First-principles data

Formula	Symmetry	Case	Method	Volume [Å³ per atom]
C4PbSi4Sn	No. 156	under biaxial strain of +2.4% in the (0001) plane	DFT-LDA	15
Hf3O10Zr2	No. 139	-	DFT (r2SCAN)	11
AlGa2InSb4	No. 25	[010] axis strained uniaxially by +1.5%	PET-OMat-S (machine-learned potential)	32
AlAs2In4P3	No. 160	under biaxial strain of -1.6% in the (0001) plane	MACE-MPA-0 (machine-learned potential)	26